Calculated properties

The (001) surface of Mg6Pd3Sn in Cmmm was studied in DFT-r2SCAN, where its surface formation energy equals 0.93 J m⁻².
Within DFT-r2SCAN, monoclinic Bi$_2$O$_6$S(1 0 $\bar{1}$) in C2/c, No. 15 is found to have a surface formation energy of 0.43 J m⁻².
Within DFT-r2SCAN, orthorhombic B$_4$TaTi$_2$(0 0 1) in Imm2, No. 44 is found to have a surface formation energy of 3.28 J m⁻².
orthorhombic F$_6$GaNOZn(0 1 1) in Pnma, No. 62 was studied in r2SCAN+rVV10 (remark: perhaps lowered by a distortion), where its surface formation energy equals 0.50 J m⁻².
rhombohedral CdCs$_6$In$_6$Sn$_6$(02$\bar{2}$1) in R$\bar{3}$, No. 148 was studied in DFT-r2SCAN, where its surface formation energy equals 0.20 J m⁻².
orthorhombic In$_3$KMg$_3$Na$_2$Pb$_3$Se$_{12}$(3 1 0) in Imma, No. 74 was studied in DFT-r2SCAN, where its surface formation energy equals 0.27 J m⁻².
The (10-1) surface of Sb4O4BrF3 in P21/m was studied in r2SCAN+rVV10, where its surface formation energy equals 0.19 J m⁻².
Within DFT-r2SCAN, B1 cadmium oxide(1 0 0) is found to have a surface formation energy of 0.77 J m⁻². Measurements on CdO (Fm-3m) find a mean surface energy of 0.5 J/m² (rough surface enthalpy from heat of dissolution of powder, heat of solution calorimetry).